Simulation summary

thallium terbium holmium sulfide Tl2TbHoS4 (space group #10); r2SCAN+rVV10 shifted to the HSE06 gap (remark: 4f levels left out); computed absorption edge offset above Eg: 1.24 eV; absorption threshold for vertical transitions at α = 10 μm⁻¹: 3.73 eV; α_direct at λ = 589 nm: 0.00 per μm; limiting efficiency of a 0.5-micrometre-thick solar cell based on the direct absorption spectrum: 1.5 %
LiY(CN2)2 (space group #60); r²SCAN; hole effective mass along the a axis: 1.6 mₑ; hole effective mass along the b axis: 2.0 mₑ; hole effective mass along c: 2.1 mₑ
rubidium lithium palladium fluoride Rb3Li2PdF9 (space group #164); r2SCAN with spin–orbit coupling; SOC-induced valence-band spin splitting: 0.00 meV; valence-band spin-splitting coefficient α: 0.00 eV Å; conduction-electron spin splitting: 0.00 meV; linear spin-splitting coefficient of the conduction band: 0.00 eV Å
calcium tin selenide Ca4SnSe5 (space group #12); r2SCAN with spin–orbit coupling; SOC-induced valence-band spin splitting: 0.00 meV; valence-band spin-splitting coefficient α: 0.00 eV Å; conduction-electron spin splitting: 0.00 meV; linear spin-splitting coefficient of the conduction band: 0.00 eV Å